Compound	Space group	System	Method	Remark	Result
Al4BP5	R3m	-	GFN1-xTB (tight binding)	-	mean atomic volume 19.6 Å3/atom
hafnium tantalum nitride HfTa2N	P4/nmm	-	DFT (r2SCAN)	-	unit-cell parameter a 3.290 angstrom; lattice parameter c 11.16 angstrom; density 15.24 g/cc; average nearest-neighbor distance ⟨d_NN⟩ 2.311 angstrom
LiBS2	I-42d	-	hybrid DFT (HSE06)	-	theoretical bandgap 3.36 eV
ZrTiPSe2	P2/m	-	rVV10	-	theoretical bandgap 0.00 eV
strontium silver sulfide SrAg2S2	I41/amd	-	hybrid DFT (HSE06)	-	theoretical bandgap 3.10 eV
yttrium molybdenum oxide Y3MoO6	R-3	-	hybrid DFT (HSE06)	doubtful: the run may have ended in a false, metastable or unconverged electronic or spin state	theoretical bandgap 1.00 eV
Ti2V2NiZn	I-4m2	-	DFT (PBEsol)	-	N(E) within ~0.4 eV of E_F 1.130 states/eV per atom; highest phonon frequency at q = 0 for the cell used in the calculation 301.0 cm^-1
rubidium thallium indium oxide Rb3Tl2InO6	C2/m	same cell size and shape as Cs3Tl2InO6	hybrid DFT (HSE06)	-	theoretical bandgap 1.97 eV
potassium lutetium niobium oxide K3LuNb2O8	P-3m1	-	r²SCAN+D3(BJ)-ATM	-	formation energy from the elements -2.85 eV per atom
YAuSSe	Cmm2	-	BEEF-vdW	-	formation energy from the elements -1.21 eV per atom
TlGeGaF6	P3	-	DFT-LDA	doubtful: it includes the strain energy of another functional's geometry	formation energy from the elements -2.37 eV per atom
Ba-Zn compound BaZn3	P4/mmm	-	PBEsol+D3(BJ)	-	N(E) within ~0.2 eV of E_F 0.586 states/eV per atom